{"compound": "single adatom of Ru on Cu(111) with one quarter of its top-layer sites taken by In", "method": "transition-state theory on PBEsol with r2SCAN+rVV10's prefactor", "remark": "not checked against measurements; functionals disagree on its spin; the added element's arrangement is assumed; the prefactor is assumed, and may be tenfold off", "rate per path of the adatom exchange mechanism with a surface-layer atom at 25 °C [s⁻¹]": 0.00075, "rate per path of the adatom exchange mechanism with a surface-layer atom at 100 °C [s⁻¹]": 0.98, "rate per path of the adatom exchange mechanism with a surface-layer atom at 250 °C [s⁻¹]": 3500, "rate per path of the adatom exchange mechanism with a surface-layer atom at 400 °C [s⁻¹]": 330000}
{"compound": "isolated Co adatom on Mo(100)", "method": "transition-state theory on r2SCAN+rVV10 with PBEsol's prefactor", "remark": "this method missed its lab check on barriers; functionals disagree on its spin; the slab's magnetism may be an artefact; the prefactor is assumed, and may be tenfold off", "rate per path of the adatom exchange mechanism with a surface-layer atom at 25 °C [s⁻¹]": 1.2e-08, "rate per path of the adatom exchange mechanism with a surface-layer atom at 100 °C [s⁻¹]": 0.00016, "rate per path of the adatom exchange mechanism with a surface-layer atom at 250 °C [s⁻¹]": 7.6, "rate per path of the adatom exchange mechanism with a surface-layer atom at 400 °C [s⁻¹]": 3000}
{"compound": "isolated Ni adatom on one pseudomorphic Ni layer grown on Ru(0001)", "method": "transition-state theory on r2SCAN+rVV10 with PBEsol's prefactor", "remark": "not checked against measurements; it's partly embedded in the top layer; the added element's arrangement is assumed; the prefactor is assumed, and may be tenfold off", "rate per path of the adatom exchange mechanism with a surface-layer atom at 25 °C [s⁻¹]": 3.3e+07, "rate per path of the adatom exchange mechanism with a surface-layer atom at 100 °C [s⁻¹]": 3.7e+08, "rate per path of the adatom exchange mechanism with a surface-layer atom at 250 °C [s⁻¹]": 5.9e+09, "rate per path of the adatom exchange mechanism with a surface-layer atom at 400 °C [s⁻¹]": 2.8e+10}
{"compound": "a single Mo adatom on W(110) with Ge in a quarter of its top layer", "method": "transition-state theory on PBEsol with r2SCAN+rVV10's prefactor", "remark": "not checked against measurements; the adatom is metastable, as it's lower once it enters or rearranges the surface; the added element's arrangement is assumed; the prefactor is assumed, and may be tenfold off", "rate per path of the adatom exchange mechanism with a surface-layer atom at 25 °C [s⁻¹]": 1.4e+07, "rate per path of the adatom exchange mechanism with a surface-layer atom at 100 °C [s⁻¹]": 1.5e+08, "rate per path of the adatom exchange mechanism with a surface-layer atom at 250 °C [s⁻¹]": 2.2e+09, "rate per path of the adatom exchange mechanism with a surface-layer atom at 400 °C [s⁻¹]": 1e+10}